Mg₂ReH₆ (magnesium rhenium hydride) (Fm3̄m) / r2SCAN / net magnetization: 0.11 μ_B/atom
Ca₂FeO₄ (calcium iron oxide) (Cmce) / r2SCAN (remark: the magnetic order is undecided) / net magnetization: 0.53 μ_B/atom
Sc3Ti2Ga3 (P63/mcm) / PBE / net magnetization: 0.00 μ_B/atom
Pt-Ga compound Pt₃Ga₇ (Im3̄m) / PBE / net magnetization: 0.00 μ_B/atom
MnNSbTh (P4/nmm) / r2SCAN / net magnetization: 0.00 μ_B/atom
RbCa2H5 (I4/mcm) / r2SCAN / net magnetization: 0.00 μ_B/atom
FeHfF₆ (iron hafnium fluoride) (P1̄) / r²SCAN+U (remark: the magnetic order is undecided) / net magnetization: 0.50 μ_B/atom
Cs2TiF6 (Fm-3m) / PBE0 / net magnetization: 0.00 μ_B/atom
Sm-Zn-Sn compound SmZnSn₂ (P4/nmm) / r2SCAN (remark: 4f moments left out) / net magnetization: 0.00 μ_B/atom
KLa₂NiO₅ (potassium lanthanum nickel oxide) (P2₁/c) / r²SCAN+U (remark: the magnetic order is undecided) / net magnetization: 0.11 μ_B/atom
Li₃ZnAlS₄ (lithium zinc aluminum sulfide) (C222₁) / r²SCANh / net magnetization: 0.00 μ_B/atom
Rb₂AgRuCl₆ (rubidium silver ruthenium chloride) (C2/m) / r²SCAN+rVV10 / net magnetization: 0.00 μ_B/atom
Zn₂GaSe₂ (zinc gallium selenide) (Pmm2) / r²SCAN+rVV10 / net magnetization: 0.00 μ_B/atom
Ca4Mn3O9 (Imm2) / r²SCAN+U / net magnetization: 0.00 μ_B/atom
Cs₃AgTe (cesium silver telluride) (P3m1) / r²SCAN+rVV10 / net magnetization: 0.00 μ_B/atom
Ba₂Fe₂O₅ (dibarium ferrite) (C2/c) / r2SCAN / net magnetization: 0.00 μ_B/atom